First-principles data

- amorphous InGaZnO4 with 6.9 OH per nm², O atom (in F4HOW; bonded to H and W, and to Ga of the surface) of the adsorbed product of the step O-WF5* + H2O → O-WF4(OH)* + HF (earlier: WF6 binds at O-H and loses F as HF), coverage 0.86 per nm²: HSE06 ΔSCF on r²SCAN+rVV10 geometries (remark: not checked against measurements; one small patch, and a learned potential made the glass; the surface is metastable, as it has a lower form; the product may have lower forms) O 1s chemical shift referenced to the oxygen atom bonded to 2 H in the free H2O molecule -2.08 eV